{"compound": "Ca₃NF₃", "space_group": "Pm-3m", "method": "r2SCANh", "net magnetic moment [μB/atom]": 0.00}
{"compound": "Ba₂Cr₂N₅", "space_group": "R-3m", "method": "r²SCAN", "remark": "the magnetic order is undecided", "net magnetic moment [μB/atom]": 0.06}
{"compound": "CsAsF₆ (caesium hexafluoroarsenate)", "space_group": "P3m1", "method": "PBE0", "net magnetic moment [μB/atom]": 0.00}
{"compound": "Fe3Cr3O8", "space_group": "R-3m", "method": "r²SCAN", "net magnetic moment [μB/atom]": 0.33}
{"compound": "Gd₂Sb", "space_group": "I4/mmm", "method": "r²SCAN", "net magnetic moment [μB/atom]": 5.36}
{"compound": "LaCo4Si4", "space_group": "I4/m", "method": "GGA-PBE", "net magnetic moment [μB/atom]": 0.00}
{"compound": "Ba₂Zn₂Sb₃As", "space_group": "I4mm", "method": "r2SCAN+rVV10", "net magnetic moment [μB/atom]": 0.00}
{"compound": "Li₄NiFe₃O₈", "space_group": "P2/m", "method": "r²SCAN", "net magnetic moment [μB/atom]": 0.00}
{"compound": "Ba₂Cd₃Bi₄", "space_group": "Cmce", "method": "r2SCAN+rVV10", "net magnetic moment [μB/atom]": 0.00}
{"compound": "MgFeScS4", "space_group": "Imma", "method": "r²SCAN", "net magnetic moment [μB/atom]": 0.00}
{"compound": "Mn2NiCuAs2", "space_group": "P-4m2", "method": "r²SCAN", "net magnetic moment [μB/atom]": 1.50}
{"compound": "BeAlB₂", "space_group": "P3m1", "method": "r²SCAN", "net magnetic moment [μB/atom]": 0.00}
{"compound": "Hf₂Ni₂Sn", "space_group": "Pm", "method": "r²SCAN", "net magnetic moment [μB/atom]": 0.00}
{"compound": "RbLiMoO₄ (lithium rubidium molybdate)", "space_group": "P6₃", "method": "r²SCAN", "net magnetic moment [μB/atom]": 0.00}
{"compound": "ReAlSi", "space_group": "P4/mmm", "method": "r²SCAN", "net magnetic moment [μB/atom]": 0.00}
{"compound": "Li₂NiGa₃", "space_group": "P-3m1", "method": "r²SCAN", "net magnetic moment [μB/atom]": 0.00}
{"compound": "CsSc(SeO₃)₂", "space_group": "P6₃mc", "method": "GGA-PBE", "net magnetic moment [μB/atom]": 0.00}
{"compound": "NaCo3Se6", "space_group": "Cm", "method": "r²SCAN", "net magnetic moment [μB/atom]": 0.00}
{"compound": "B3 beryllium telluride", "method": "HSE", "net magnetic moment [μB/atom]": 0.00}
{"compound": "Rb₂ZnCrF₆", "space_group": "P4/mbm", "method": "r2SCAN+U", "remark": "the magnetic order is undecided", "net magnetic moment [μB/atom]": 0.40}
{"compound": "Rb2C2O4", "space_group": "Pbam", "method": "GGA-PBEsol", "net magnetic moment [μB/atom]": 0.00}
{"compound": "MnSbF8", "space_group": "C2", "method": "HSE", "net magnetic moment [μB/atom]": 0.00}
{"compound": "vacancy-ordered double perovskite rubidium hexachlorohafnate", "space_group": "Fm-3m", "method": "r2SCAN0", "net magnetic moment [μB/atom]": 0.00}
{"compound": "BaLaCuO2(BO3)", "space_group": "P4bm", "method": "r²SCAN", "net magnetic moment [μB/atom]": 0.00}
{"compound": "CsInI2", "space_group": "P4/mmm", "method": "r2SCAN+rVV10", "net magnetic moment [μB/atom]": 0.00}
{"compound": "AsI3", "space_group": "Pnma", "method": "r2SCAN+rVV10", "net magnetic moment [μB/atom]": 0.00}
{"compound": "Ca₅Pt₂Bi", "space_group": "I4/mcm", "method": "r²SCAN", "net magnetic moment [μB/atom]": 0.00}
{"compound": "Mn3Fe4P", "space_group": "Im-3m", "method": "r²SCAN", "net magnetic moment [μB/atom]": 1.95}
{"compound": "MgIrSn₄", "space_group": "I4/mcm", "method": "r²SCAN", "net magnetic moment [μB/atom]": 0.00}
{"compound": "LuSBr", "space_group": "Pmmn", "method": "rev-vdW-DF2", "net magnetic moment [μB/atom]": 0.00}
{"compound": "Sr₄NiRe₂O₁₂", "space_group": "R-3m", "method": "r2SCAN+U", "remark": "the magnetic order is undecided", "net magnetic moment [μB/atom]": 0.11}
{"compound": "ZnSi₄P₄Br₂", "space_group": "R-3m", "method": "r2SCAN+rVV10", "net magnetic moment [μB/atom]": 0.00}